Br2FHRb4 (P2/m) | r²SCAN | average F-site bond length (6 nearest neighbors): 2.972 Å